Q: What does PET-OMat-S (machine-learned potential) give for a neutral Sb interstitial in Zr3Ti3GaSb2 [P-62m] (27-atom cell, from the pure elements)?
A: The formation energy is 2.84 eV.